First-principles data

When a Te substitutional on Se (next to 2 Cd and 4 Mg) in monoclinic Cd$_4$Mg$_2$S$_3$Se$_3$ (P2/m, monoclinic) (site fraction 1/6) is calculated with vdW-DF3-opt1, the substitution energy is 1.08 eV.
We ran r2SCAN+rVV10 on triclinic VHf$_2$Te$_6$ (P$\bar{1}$, triclinic) and found that its near-Fermi-level density of states (DOS, window half-width ≈ 0.4 eV) is 0.670 states/eV per atom, its near-E$_F$ spin polarization is 4.96 % and its maximum local spin moment is 0.062 μ_B.